Pt4NiPd3Si4 in I-42m was studied in WC (remark: doubtful: it includes the strain energy of another functional's geometry), where its energy relative to the composition-weighted average of PtNiSi and PtPdSi in their P4/nmm forms equals 11.58 meV atom⁻¹.